Compound & Symmetry & Case & Theory & Remark & Ionization potential (IP) [eV] \\
\hline
ordered WSe$_{0.5}$Te$_{1.5}$ & P2/m & 2D form, 1-layer-thick film & r²SCAN+rVV10 & doubtful & 5.11 \\
RbCaBrI$_2$(010) & P2$_1$/m & slab thickness = 6.9 Å & PBEsol+D3(BJ) & - & 5.72 \\
HfO$_2$ & - & thin (110)-oriented layer, approximately 11 Å thick & HSE06 hybrid DFT & - & 6.61 \\
ordered ZrSe$_{0.5}$Te$_{1.5}$ & - & 2D form & WC & - & 5.05 \\
MgHg$_2$S$_3$(010) & Imm2 & slab thickness = 18.4 Å & DFT (PBEsol) & - & 6.05 \\
VPtSe4 & - & sheet & PBEsol+SOC & doubtful & 4.77 \\
Ti$_2$SnPtSe$_8$ & C2/m & 2D form, 2 monolayers & EV93 & - & 5.13 \\